When Sn migration by the vacancy mechanism in SiC (F-43m) (3C, on Si's site, paired with a vacancy of Si, charge +1, unpaired electrons: 1) is calculated with hybrid DFT (HSE06), the E_mig for 3D diffusion is 7.95 eV and the highest saddle-point energy for solute jumps is 6.82 eV. We ran r2SCAN on a learned potential's paths on Al_i diffusion in Os4Al13 (C2/m) (path: the easiest) and found that its migration barrier Em is 0.34 eV. When Al migration by the vacancy mechanism in GaAs (zinc-blende, on Ga's site, paired with a vacancy of Ga, charge -3) is calculated with RPA+ on r2SCAN's orbitals (remark: this method missed its lab check), the barrier to long-range migration in 3D is 2.02 eV. We ran hybrid DFT (HSE06) on Cr_i diffusion in rhombohedral LaAlO3 (charge state +2, unpaired electrons: 4) and found that its E_mig for 3D diffusion is 1.89 eV. When Ru_i diffusion in rhombohedral LiTaO3 (charge state +2) is calculated with hybrid DFT (HSE06), the E_mig for 3D diffusion is 3.08 eV. We ran CCSD(T) embedded in RPA+ on migration of the O vacancy in rutile GeO2 (charge state +2) (remark: not checked against measurements) and found that its single-hop diffusion barrier at the shortest hop distance of 2.42 Å is 0.62 eV. When Sb migration by the interstitial mechanism in Y2O3 (Ia-3) (bixbyite, charge -1) is calculated with DFT (r2SCAN), the E_mig for 3D diffusion is 1.55 eV. We ran RPA+ on HSE06's orbitals on Sn_i diffusion in monoclinic ZrO2 (charge state 0) (remark: this method missed its lab check) and found that its [1 0 1] migration barrier is 2.23 eV. When migration of the B vacancy in orthorhombic Mo2NiB2 (path: the easiest) is calculated with r2SCAN on a learned potential's paths, the migration barrier Em is 2.31 eV. We ran hybrid DFT (HSE06) on Fe_i diffusion in bulk 2H-MoS2 (charge state +1, unpaired electrons: 3) (remark: this method missed its lab check) and found that its migration barrier in the (0 0 1) plane is 0.37 eV. When Br_i diffusion in GaN (charge state +1) is calculated with RPA+ on r2SCAN's orbitals (remark: In r2SCAN a form with the displaced host atom further from the guest, or the host further rearranged, lies up to 0.2 eV below the lowest compact form; this method missed its lab check), the migration barrier in the (0 0 1) plane is 1.03 eV. We ran hybrid DFT (HSE06) on Ni_i diffusion in polar orthorhombic HfO2 (charge state 0) (remark: this method missed its lab check) and found that its [0 0 1] migration barrier is 0.93 eV.